First-principles data

- As dangling bond (backed by one Al, one Ga and one In) near the interface of Al2O3 on As-terminated In0.5Ga0.5As(001), 1.1 Å into the In0.5Ga0.5As from interface 1, the upper As-terminated (001) face of In0.5Ga0.5As against Al2O3, total charge 0, reaction: among the atoms of As• + NH3, a step that breaks As-As and N-H and forms As-H and As-N: r2SCAN+rVV10 (remark: one path at one site in one model; not checked against measurements) total-energy change from initial to final state 0.71 eV